DFT results

Task: estimate the harmonic transition-state theory on RPBE//rev-vdW-DF2 result for SiBr<sub>3</sub>* → SiBr<sub>2</sub>* + Br* on Si-terminated HfSi(210) (b < c < a).
Answer: log10(k<sub>f</sub>/s⁻¹) at 200 °C 12.1, log10(k<sub>f</sub>/s⁻¹) at 300 °C 12.2, log10(k<sub>f</sub>/s⁻¹) at 400 °C 12.2 and log10 of the reverse reaction rate per site in s⁻¹ at unit coverages and 300 °C 8.8

Task: estimate the r²SCAN ΔSCF on r²SCAN+rVV10 geometries result for a C atom (bonded to 2 H and 2 C; one of 2 alike) of intact adsorbed Ru(EtCp)2 on bare AlN(10-10) (coverage 0.59 per nm²) (remark: not checked against measurements; partly dissociated, with a bond stretched by over 18%).
Answer: core-level C 1s binding-energy shift (relative to C bonded to 2 H and 2 C in gaseous Ru(EtCp)2) -0.15 eV, initial-state part of the C 1s shift (relative to C bonded to 2 H and 2 C in gaseous Ru(EtCp)2) 0.68 eV and final-state (screening) part of the C 1s shift (relative to C bonded to 2 H and 2 C in gaseous Ru(EtCp)2) -0.83 eV

Q: What does HSE06 ΔSCF on r²SCAN geometries give for Ca<sub>Ga</sub>-Ge<sub>Ga</sub> in alpha-gallium nitride (charge 0, atom: Ge with 4 N at 1.83 to 1.91 Å, part of the defect) (remark: such values missed their lab check)?
A: The Ge 2p BE shift referenced to the germanium-on-gallium defect with charge +1 is -0.54 eV.

Q: What does ωB97M-V/SMD//B3LYP-D4 give for the aqueous cleavage of the In-O bond of In(OH)2(H2O)-OZn(OH)(H2O)2 (a cluster model of an oxide of In, Ga, Zn or Sn, such as IGZO or ITO) by oxalic acid (3 additional explicit water molecules, 1 M etchant, pathway in which the metal first binds the incoming group) (remark: this method missed its lab check; includes the metal's uptake of water; the metal may hold too few waters; forms with a further bridge, which can be much lower, were left out)?
A: The relative Gibbs energy of TS1 (In-O formation, 25 °C, separated reactants taken as zero) is -73.0 kJ mol⁻¹, the Gibbs free energy of the first intermediate (bond intact, new non-water ligand on the metal) relative to the separated reactants at 25 °C is -100.1 kJ mol⁻¹, the ΔG of TS2 vs. separated reactants (In–O formation, 25 °C) is -93.4 kJ mol⁻¹, the Gibbs free energy of the second intermediate (bond intact, new non-water ligand on the metal) relative to the separated reactants at 25 °C is -124.9 kJ mol⁻¹ and the G(TS3, In-O breaking + H transfer) − G(separated reactants) at 25 °C is -73.5 kJ mol⁻¹.

Q: What does TASK give for nitrogen on the oxygen site near the interface of a-SiO<sub>2</sub> on a-InGaZnO<sub>4</sub> (3.0 Å into the a-InGaZnO<sub>4</sub> from interface 1) (remark: one site in one model; shallow levels aren't counted; includes a wider rearrangement of the stack)?
A: The equilibrium trap charge state with E<sub>F</sub> at E<sub>v</sub> of a-InGaZnO<sub>4</sub> is 5 e and the stable charge state with the Fermi level at the conduction band minimum of a-InGaZnO<sub>4</sub> is -1 e.

Task: estimate the LDA on rescaled PBEsol geometries result for the [010]-oriented step edge on the (100) face of Pt (platinum) (Fm-3m, cubic) (non-reconstructed (501) vicinal slab, 1 ML step height, 9.8 Å terrace width) (remark: such dipoles came out smaller than the few measured ones).
Answer: step dipole moment per repeat unit (positive when it reduces the work function) 0.139 D

Q: What does ωB97X-D3(BJ) give for vapor-phase SiH<sub>4</sub> addition to RuOF<sub>4</sub> producing RuH(SiH<sub>3</sub>O)F<sub>4</sub> (remark: spin-contaminated; a species has a lower, rearranged form)?
A: The q<sub>Hirshfeld</sub>(Ru) in the product is 0.80 e and the q<sub>Hirshfeld</sub>(Si) in the product is 0.42 e.

Q: What does r2SCAN meta-GGA give for NaCl (sodium chloride) (Fm-3m, cubic) (tensile loading in the [100] direction, uniaxial stress state) (remark: past the first instability in r2SCAN)?
A: The lateral strain ε<sub>lat</sub> parallel to [010] at 14.4% axial extension is -1.7 %, the lateral strain ε<sub>lat</sub> parallel to [010] at 15% axial extension is -1.7 %, the lateral strain ε<sub>lat</sub> parallel to [010] at 15.6% axial extension is -1.8 %, the lateral strain ε<sub>lat</sub> parallel to [010] at 16.2% axial extension is -1.8 %, the lateral strain ε<sub>lat</sub> parallel to [010] at 17.5% axial extension is -2.0 % and the lateral strain ε<sub>lat</sub> parallel to [010] at 20% axial extension is -2.1 %.

Task: estimate the r2SCAN meta-GGA result for an O atom (bonded to 3 Ga and 1 Zn; 3.58 Å from the defect) at interstitial H (charge +1; as a hydroxyl; nearest metals Zn at 2.5 Å, Ga at 2.5 Å, Ga at 2.6 Å, Zn at 2.6 Å and Ga at 2.7 Å) in amorphous indium gallium zinc oxide with an atomic ratio of In:Ga:Zn = 1:4:1 (remark: not checked against measurements; a learned potential made the glass; without the cell's charged background, about 0.2 eV higher per unit of positive charge; with the core hole its sign may differ).
Answer: initial-state ΔBE(O 1s) vs. the O mean in the defect-free film 0.47 eV and initial-state ΔBE(O 1s) vs. the same atom without the defect 0.16 eV

Q: What does ωB97X-D3(BJ) give for the first-order saddle point on the gas-phase protolysis pathway from Nb(CH<sub>3</sub>)<sub>3</sub>Cl<sub>2</sub> + HI to Nb(CH<sub>3</sub>)<sub>2</sub>Cl<sub>2</sub>I + CH<sub>4</sub> (singlet-state reaction)?
A: The breaking Nb–C bond length is 2.27 Å, the Mayer bond index of the breaking Nb···C bond is 0.89, the breaking H–I bond length is 1.75 Å, the Mayer bond index of the breaking H···I bond is 0.66, the length of the developing niobium–iodine bond is 3.24 Å and the Mayer bond order of the forming Nb-I bond is 0.39.

Q: What does PBEsol (partly with r²SCAN force constants) + T-matrix and Boltzmann transport give for Au on Ga's site in zinc-blende GaAs (F-43m) (neutral, 2 unpaired electrons, 1e20 defects/cm³) (remark: the same calculation in r2SCAN missed its lab check; leaves out scattering by the defect's spin or reorientation; rough, as its electronic state depends on the k-points)?
A: The relative lowering of the 300 K lattice thermal conductivity is 56 % and the defect contribution to the thermal resistivity at 300 K is 36 m K/kW.

Task: estimate the rev-vdW-DF2//r²SCAN+rVV10 result for the ligand transfer O* + SOCl2 → O-SOCl* + Cl*, which hands Cl to a top Sc atom (originally bonded to 5 O) on bare bixbyite-type Sc<sub>2</sub>O<sub>3</sub>(111) (1.67 nm² supercell) (remark: not checked against measurements; the ligand ends on another atom).
Answer: ΔE<sub>rxn</sub> (separated reactants → product) -2.77 eV and best-site reaction energy, ΔE<sub>r</sub>, with the separated reactants as the zero of energy -2.97 eV